Calculated properties

We ran RPBE//rev-vdW-DF2 on Al(N(CH3)2)3 adsorbed on Al-terminated RuAl(100) precovered with 1.9 dmbd per nm² (1.61 nm² cell, dmbd: 2,3-dimethylbutadiene) (remark: the same calculation in rev-vdW-DF2 missed its lab check on clean surfaces) and found that its adsorption energy ΔE_ads (exothermic negative) is 0.42 eV.
We ran DD-PBE0 on HSE06 geometries on Cl on C's site next to N on C's site in 4H-SiC (P63mc) (4H polytype, charge +1, spin 1/2, on the hexagonal site of C and the hexagonal site of C, about C1 symmetry, nucleus: Cl with 3 Si at 2.21 to 2.43 Å, part of the defect, 2.43 Å from the atom with the most spin) and found that its ³⁵Cl quadrupole coupling constant is 21.8 MHz and its spin-up minus spin-down electron count in the atom's Voronoi cell is 0.020 electrons.
We ran r²SCAN on HSE06 geometries on the boron-carbon pair (BSi–CN) in Si₂N₂O (Cmc2₁) (charge -1, spin 1/2, about C1 symmetry, nucleus: Si with 1 O at 1.64 Å, 2 N at 1.73 to 1.74 Å and 1 C at 1.81 Å, 1.81 Å from the atom with the most spin) (remark: the isotropic part lacks core polarization) and found that its isotropic ²⁹Si hyperfine parameter A_iso is 40.5 MHz and its ²⁹Si anisotropic hyperfine parameter b (with A∥ = a + 2b) is -2.01 MHz.
We ran r²SCAN+rVV10 on Hf₀.₅Zr₀.₅O₂ in the tetragonal P42/nmc structure with La replacing 6.25% of the cations and Cl replacing 3.12% of the anions (fully relaxed, single Hf₁₅Zr₁₅La₂O₆₂Cl₂ SQS) (remark: the tetragonal cell is distorted, and is tetragonal only on average) and found that its mean Born dynamical charge of La is 4.33 e, its mean Born dynamical charge of Hf is 5.24 e, its mean Born dynamical charge of Zr is 5.29 e, its mean Born dynamical charge of Cl is -1.23 e and its mean Born dynamical charge of O is -2.65 e.
We ran r²SCAN+rVV10 on the reaction PCl3(g) → PCl2* + Cl* (dissociative adsorption; PCl2 goes to the Ge adatom and Cl to the Ge rest atom) at an adatom and the nearest rest atom (bare Ge and bare Ge) on bare Ge(111)-(2×2) surface with adatoms (A = 1.66 nm² per surface cell) (remark: not checked against measurements) and found that its E_ads before reaction (negative = bound) is -0.59 eV and its energy change on going from the separated reactants to the product is -1.64 eV.
When a palladium atom occupying an aluminum lattice site (PdAl) in alpha-Al₂O₃ (charge 0, spin 1/2, about C1 symmetry, nucleus: O with 3 Al at 1.87 to 2.02 Å and 1 Pd at 2.01 Å, 2.01 Å from the atom with the most spin, mean of 3 alike) is calculated with PBEsol on HSE06 geometries, the isotropic hyperfine parameter a for ¹⁷O is -16.6 MHz, the ¹⁷O anisotropic hfi parameter (A∥ − a)/2 is -4.83 MHz, the nuclear quadrupole coupling constant of ¹⁷O is -4.27 MHz and the spin-up minus spin-down electron count in the atom's Voronoi cell is 0.025 electrons.
We ran r2SCAN on Mn segregated at the Σ9 (221)[11̄0] symmetric tilt grain boundary in bcc Mo (most stable solute configuration, Γ = 1/0.89 atoms/nm²) and found that its solute-to-nearest-Mo distance for the Mn solute is 2.36 angstrom, its Bader charge of the Mn solute is -0.15 e, its magnetic moment of the Mn solute (Hirshfeld) is 2.37 Bohr magnetons and its site volume of the Mn solute from Voronoi tessellation is 14.1 Å³.
When the reaction SiCl4* → SiCl3* + Cl* on Si-terminated PtSi(011) (axes b < a < c) precovered with 17.7 Pt per nm² (1.58 nm² cell) is calculated with r²SCAN+rVV10//rev-vdW-DF2 (remark: the same calculation in rev-vdW-DF2 missed its lab check on clean surfaces' barriers; the saddle is mainly another motion than the bond's breaking), the E_a from the adsorbed reactant is 0.25 eV and the TS energy vs. gas-phase reactant is -0.58 eV.
We ran r²SCAN+rVV10 on Pca2₁ Hf₀.₅Zr₀.₅O₂ with Ca on 3.12% and Ta on 6.25% of the cation sites (0 GPa, one Zr₁₅Hf₁₄Ta₂CaO₆₄ quasirandom supercell, lowest of the unconstrained ferroelectric switching paths found, 32 formula units) and found that its V/N_cation at the transition state is 33.23 Å³ and its theoretical E_g (at the transition state) is 4.25 eV.
We ran r2SCAN on hydrogen interstitial (H_i) in a-In-Mg-Zn-O with In:Mg:Zn = 3:1:2 (q = -1, O–H group with O–In = 2.21, 2.23, 2.25 Å and H···O = 1.54 Å to the next O) (remark: a learned potential made the glass; this method's wavenumbers just missed their lab check) and found that its harmonic wavenumber of the O–H stretching mode is 2450 cm-1, its d(O–H) is 1.031 angstrom and its net charge on H by Bader partitioning is 0.62 e.
When the reaction Ni(acac)2* → Ni(CH3C(O)CHC(CH2)O)(acac)* + H* on Ni/Si-terminated NiSi(111) precovered with 5.2 Cl per nm² (1.54 nm² cell, acac: acetylacetonate) is calculated with r²SCAN+rVV10//rev-vdW-DF2 (remark: the same calculation in rev-vdW-DF2 missed its lab check on clean surfaces' barriers; the layer rearranges into a higher form than its reference, and a lower one may exist; the search may have missed a lower arrangement of the layer), the E_a from the adsorbed reactant is 1.40 eV.
We ran r²SCAN+rVV10 on a Ga dangling bond back-bonded to three N atoms near the interface of SiO₂ on the polar faces of Al₀.₂₅Ga₀.₇₅N (0.6 Å into the Al0.25Ga0.75N from interface 1, the metal face, (0001), of Al0.25Ga0.75N against SiO2, total charge 0, reaction: Ga• + H2 → Ga-H + H) (remark: one path at one site in one model; not checked against measurements) and found that its reaction energy ΔE_r with non-interacting reactants and non-interacting products is 1.28 eV.
We ran r²SCAN on HSE06 geometries on the bismuth–vacancy pair (BiSi–VSi) in Si (charge -1, spin 1, about C3v symmetry, nucleus: Bi with 3 Si at 2.71 Å, part of the defect, 3.27 Å from the atom with the most spin) and found that its spin-up minus spin-down electron count in the atom's Voronoi cell is 0.000 electrons.
We ran r2SCAN on an O atom (bonded to 2 In and 2 Zn; 2.91 Å from the defect) at an O vacancy holding one H (charge +1; as H on metal; the missing O was bonded to 4 Zn; nearest metals Zn at 1.9 Å, Zn at 1.9 Å, Zn at 1.9 Å, Zn at 2.2 Å and Ga at 3.4 Å) in amorphous In-Ga-Zn-O (In:Ga:Zn = 5:1:6) (remark: not checked against measurements; a learned potential made the glass; without the cell's charged background, about 0.2 eV higher per unit of positive charge; with the core hole its sign may differ) and found that its ΔE_B(O 1s, initial state) with respect to the pristine-film O average is 0.06 eV and its initial-state O 1s core-level shift (CLS) from the same atom's binding energy in the pristine structure is -0.10 eV.
We ran TASK on interstitial H near the interface of SiO2 on Si0.5Ge0.5(001) strained to Si (0.6 Å into the amorphous SiO2 from interface 1, bonded to 2 Si at charge +1, bonded to 1 Si at charge -1) (remark: one site in one model; its rebonding leaves an atom further out short of a bond; the same calculation in HSE06 missed its lab check) and found that its spacing of the (q/q−1) and (q+1/q) charge transition levels, U_eff = ε(q/q−1) − ε(q+1/q), at q = 0 is 0.03 eV.
When interstitial H near the interface of HfO2/SiO2 on Si(001) (model 2) (0.6 Å into the Si from interface 4, the lower (001) face of Si against SiO2, bonded to 1 O at charge +1, bonded to 1 Hf + 1 Si at charge -1) is calculated with HSE06 (remark: one site in one model; its depth differs with its charge; this method missed its lab check), the ε(+1/-1) − E_VBM, Si is 1.02 eV, the thermodynamic transition level (+1/-1), energy below the conduction band minimum of Si is 0.10 eV, the thermodynamic transition level ε(+1/-1) relative to the valence band maximum of amorphous HfO₂ is 3.76 eV, the trap depth below the conduction band of amorphous HfO₂, +1/-1 transition is 1.79 eV, the thermodynamic transition level ε(+1/-1) relative to the valence band maximum of amorphous SiO₂ is 4.74 eV and the trap depth below the conduction band of amorphous SiO₂, +1/-1 transition is 2.74 eV.
When the pre-reactive complex for the protonolysis reaction Ti(CH₃O)Cl₃ + CH₃OH → Ti(CH₃O)₂Cl₂ + HCl in the gas phase (spin-zero state) is calculated with PW6B95-D3(BJ)//ωB97X-D3(BJ) (remark: not checked against measurements), the H_rel (298 K, separated reactants as zero) is -49.4 kJ mol⁻¹.
When the reaction Ir(MeCp)(chd)(g) + 12 H2O(g) → Ir(s) + C6H6(g) + 6 CO2(g) + 33/2 H2(g) (chd: 1,3-cyclohexadiene) is calculated with CCSD(T) with measured sublimation enthalpies, the ΔH_rxn(298 K) is 4.77 eV.
When gaseous Ga(C19H36N3)Cl2 (C19H36N3 has SMILES CC(C)N(C(=NC1CCCCC1)[N-]C1CCCCC1)C(C)C) (from a hypothetical C2/c polymorph, 2 formula units per primitive cell, isotypic with the Al analogue) is calculated with rev-vdW-DF2, the permanent electric dipole moment (μ) is 7.68 D, the mean bond length ⟨d(Ga–Cl)⟩ is 2.169 angstrom and the mean bond length ⟨d(Ga–N)⟩ is 1.970 angstrom.
When a three-Ga-backed N dangling-bond trap near the Al₂SiO₅-on-GaN(0001) interface (1.0 Å into the GaN from interface 2, the N face, (000-1), of GaN against Al2SiO5, total charge +1, reaction: N-H + H on an anion → bare N + H2) is calculated with HISS (remark: one path at one site in one model; not checked against measurements), the energy of the initial structure minus the summed energies of a lone neutral dangling bond, a gas-phase H₂ molecule and a hole at the GaN VB maximum is -5.17 eV.
When CH₂CH* dissociation into CH₂* and CH* on the Hf/N-terminated HfN(100) surface is calculated with optB88-vdW//rev-vdW-DF2 (remark: not checked against measurements), the Δ_rE for separately adsorbed species is 1.18 eV.
We ran DD-PBE0 on HSE06 geometries on a bromine atom occupying an oxygen lattice site (BrO) in monoclinic HfO₂ (q = 0, S = 1/2, 3-fold coordinated O site with a mean Hf–O distance of 2.08 Å, approximate C1 symmetry) and found that its summed spin population Σρ(Br) is 0.01 electrons, its summed spin population Σρ(Hf) is 0.67 electrons and its summed spin population Σρ(O) is 0.32 electrons.
When Cr_W in free-standing monolayer 2H-WTe₂ is calculated with HSE06 (remark: a hybrid suits the metal reservoir poorly; a lower bound, as the guest's own compounds aren't counted; not checked against measurements), the E_f (q = 0, W-rich, μ_Cr = μ(bcc Cr)) is 0.41 eV and the E_f (q = 0, Te-rich, μ_Cr = μ(bcc Cr)) is 0.02 eV.
When BAs (F-43m) (in shear on (110) along [001], other stresses relaxed) is calculated with r2SCAN (remark: on a coarse k-mesh that may miss the band edges), the E_g at σ_max(r2SCAN) is 0.16 eV.
We ran ωB97X-D3(BJ) on the reactant complex of the gas-phase protolysis Co(tmeda)Cl2 + CH3CH(CH3)OH → Co(CH3CH(CH3)O)(tmeda)Cl + HCl (quartet; tmeda: tetramethylethylenediamine) and found that its ΔS(298 K, 1 bar) relative to separated reactants is -184.3 J/(mol K), its Σq_Hirshfeld (atoms of reactant 1) is -0.08 e and its sum of atomic spin populations over the first reactant is 2.97.
We ran r²SCAN on r²SCAN+rVV10 geometries on an F atom (in C2F3O2; bonded to C, and to Y of the surface) of the adsorbed product of the step OH* + CF3COOH → O2CCF3* + H2O on hydroxylated bixbyite Y2O3(111), with 3.1 bridging OH per nm² (coverage 0.52 per nm²) (remark: the product may have lower forms) and found that its Q_Bader of F (ground state) is -0.68 e, its Bader atomic charge q(F) in the core-hole final state, hole charge counted is 0.04 e and its core-hole-induced increase in the adsorbate's Bader electron count (overestimates CT) is 0.12.
When an O atom (neighbours Ga at 1.86 Å (which has 4 O), Ga at 2.09 Å (4 O), In at 2.17 Å (6 O), In at 2.33 Å (6 O); 2.36 Å from the defect) at an O vacancy (charge 0; the missing O was bonded to 1 In and 2 Ga; nearest metals In at 1.5 Å, Ga at 1.6 Å, Ga at 2.4 Å, Zn at 2.7 Å and In at 3.4 Å) in amorphous In-Ga-Zn oxide (In:Ga:Zn = 3:1:1) (1 eV broadening, energy scale calibrated to ZnO's measured peak) is calculated with r²SCAN with half a core hole (remark: not checked against measurements; a learned potential made the glass), the peak absorption cross section at the oxygen K edge (1st peak out of 2) is 1.10 Mb and the cross section at the 2nd of 2 maxima in the O K-edge NEXAFS is 1.39 Mb.
We ran r²SCAN+rVV10 with HSE06 band edges on an iron interstitial (Feᵢ) in galena (PbS) (Fm3̄m) (remark: a lower state may be missing; a charge may not be stable; a further charge may be stable; this method missed its lab check) and found that its highest stable charge state is 3 e.
When H_i in a-Ga₂O₃ (180-atom model no. 6) is calculated with HSE06 + transition-state theory with r²SCAN prefactors (remark: a learned potential made the glass; the activation energy is too high, to judge by measurements), the log10 D (cm²/s) at 300 °C, E_F at the CBM, with trapping in charge state -1 is -15.4.
We ran optB86b-vdW on r²SCAN geometries on vacancy-mediated chromium diffusion in V₂N (P3̄1m) (substitutional on the V site, paired with a V vacancy, chemical potentials limited by the elemental phases or spontaneous vacancy formation, competing compounds neglected) (remark: the same calculation in r2SCAN missed its lab check; diffusion in real samples may be far faster) and found that its activation energy for diffusion including vacancy formation in the vanadium-rich limit is 5.36 eV and its activation energy for diffusion including vacancy formation in the nitrogen-rich limit is 3.72 eV.
When a silicon atom occupying a phosphorus lattice site (SiP) in InP (tetrahedral T_d center with net charge -1) is calculated with PBEsol at r²SCAN's lattice, the average Si–In bond length (4 bonds of the defect Si, 64-site supercell, single k-point) is 2.533 angstrom.
We ran r2SCAN on an O atom (bonded to 1 In and 2 Zn; 1.76 Å from the defect) at interstitial H (charge +1; as a hydroxyl; nearest metals Zn at 2.2 Å, Zn at 2.4 Å, Zn at 2.4 Å, Zn at 2.7 Å and In at 2.7 Å) in indium zinc oxide (amorphous, 1 In per 5 Zn) (remark: not checked against measurements; a learned potential made the glass; includes a lasting rearrangement of the glass; without the cell's charged background, about 0.2 eV higher per unit of positive charge; with the core hole its sign may differ) and found that its ΔE_B(O 1s, initial state) with respect to the pristine-film O average is -0.16 eV and its initial-state O 1s core-level shift (CLS) from the same atom's binding energy in the pristine structure is 0.45 eV.